DFT results

Formula	Case	Method	Remark	Result
reaction Zr(C2H5)Cp2Cl* + H* → ZrCp2Cl* + C2H6* on Al-terminated D023-ZrAl3(110)	-	harmonic transition-state theory on optB88-vdW//rev-vdW-DF2	the same calculation in rev-vdW-DF2 missed its lab check on barriers	log10 of the reverse rate constant in s⁻¹ at 300 °C, per site at unit coverages -2.5
the reaction N2* → 2 N* on Al/Cu-terminated θ-CuAl2(101)	-	harmonic transition-state theory on r2SCAN+rVV10//rev-vdW-DF2	the same calculation in rev-vdW-DF2 missed its lab check on barriers; the surface itself rearranges	log10 of the reverse rate constant in s⁻¹ at 300 °C, per site at unit coverages -13.4
cleavage of adsorbed Si3H8 to adsorbed SiH3SiHSiH3 plus adsorbed H on Ru/Si-terminated CsCl-type RuSi(110) precovered to 6.2 CO per nm²	surface cell area 0.97 nm²	harmonic transition-state theory on rev-vdW-DF2	this method missed its lab check on clean surfaces' barriers; an adsorbed state may be short-lived; the barrier may be too high, as the path starts above the reactants' lowest state	log10 of the reverse rate constant in s⁻¹ at 300 °C, per site at unit coverages 4.7
CH3OH* → CH3* + OH* on Ru(10-15) precovered with 8.9 O atoms/nm²	surface cell area 1.35 nm²	harmonic transition-state theory on optB88-vdW//rev-vdW-DF2	the same calculation in rev-vdW-DF2 missed its lab check on clean surfaces' barriers; the layer rearranges into a higher form than its reference, and a lower one may exist; the search may have missed a lower arrangement of the layer	log10 of the reverse rate constant in s⁻¹ at 300 °C, per site at unit coverages -1.1
dissociation step *W(C6H6)2 → *W(C6H6) + *C6H6 on the (110) facet of W	-	harmonic transition-state theory on rev-vdW-DF2	this method missed its lab check on barriers; an adsorbate's ring lies on the surface, and has nearly left its metal; the path may rise further; only an estimate, as no saddle converged	log10 of the reverse rate constant in s⁻¹ at 300 °C, per site at unit coverages -33.2
reaction HCOOH* → HCO* + OH* on Rh(211) precovered with 1.7 (MeCp) per nm²	surface cell area 1.78 nm²	harmonic transition-state theory on rev-vdW-DF2	this method missed its lab check on clean surfaces' barriers; the layer rearranges into a lower form than its reference; the layer has a lower arrangement that the search missed	log10 of the reverse rate constant in s⁻¹ at 300 °C, per site at unit coverages 3.2
reaction MoO(Cp)* → Mo(Cp)* + O* on Mo(110)	-	harmonic transition-state theory on rev-vdW-DF2	this method missed its lab check on barriers; an adsorbate's ring lies on the surface, and has nearly left its metal; the barrier may be too low, as DFT didn't follow the whole path	log10 of the reverse rate constant in s⁻¹ at 300 °C, per site at unit coverages 6.8
the reaction Pt(CH3)3(Cp)* → Pt(CH3)2(Cp)* + CH3* on Pt(111)	-	harmonic transition-state theory on optB88-vdW//rev-vdW-DF2	the same calculation in rev-vdW-DF2 missed its lab check on barriers; an adsorbate's ring lies on the surface, and has nearly left its metal	log10 of the reverse rate constant in s⁻¹ at 300 °C, per site at unit coverages -15.6
reaction BH3* + Cl* → BH2* + HCl* on Ir(111) precovered with 7.8 Cl per nm²	surface cell area 1.03 nm²	harmonic transition-state theory on rev-vdW-DF2	this method missed its lab check on clean surfaces' barriers; the layer rearranges into a higher form than its reference, and a lower one may exist; an adsorbed state may be short-lived; the search may have missed a lower arrangement of the layer; further bonds break past the saddle	log10 of the reverse rate constant in s⁻¹ at 300 °C, per site at unit coverages 5.5
reaction Al(EtCp)(CH3)* → Al(CH3)* + (EtCp)* on Al-terminated Ni2Al3(10-11)	-	harmonic transition-state theory on optB88-vdW//rev-vdW-DF2	the same calculation in rev-vdW-DF2 missed its lab check on barriers	log10 of the reverse rate constant in s⁻¹ at 300 °C, per site at unit coverages 3.5
H transfer from adsorbed SiHCl2 to the Mo/Si-terminated tetragonal MoSi2(110) surface to give SiCl2* and H*	-	harmonic transition-state theory on r2SCAN+rVV10//rev-vdW-DF2	the same calculation in rev-vdW-DF2 missed its lab check on barriers	log10 of the reverse rate constant in s⁻¹ at 300 °C, per site at unit coverages 10.2
SiH4* dissociation into SiH3* and H* on Si-terminated CoSi2(111) with 5.4 preadsorbed Co atoms per nm²	surface cell area 1.12 nm²	harmonic transition-state theory on optB88-vdW//rev-vdW-DF2	the same calculation in rev-vdW-DF2 missed its lab check on clean surfaces' barriers; no saddle was found on the path	log10 of the reverse rate constant in s⁻¹ at 300 °C, per site at unit coverages 7.3; log10 of the reaction probability per incident gas molecule at 300 °C 0.0